Q: What does DFT-r2SCAN give for a V_N–2H complex near the Al2O3/GaN(0001) interface (4.1 Å deep in GaN, interface 1, Ga-face (0001) GaN/Al2O3) (remark: one site in one model; not checked against measurements)?
A: The binding energy (positive if bound) relative to 2 separate atoms of interstitial H 5.1 Å into the GaN (Fermi level at the VBM of GaN) is 0.13 eV, the binding energy (positive if bound) relative to 2 separate atoms of interstitial H 5.1 Å into the GaN (Fermi level at mid-gap of GaN) is 1.90 eV and the binding energy (positive if bound) relative to 2 separate atoms of interstitial H 5.1 Å into the GaN (Fermi level at the CBM of GaN) is 3.74 eV.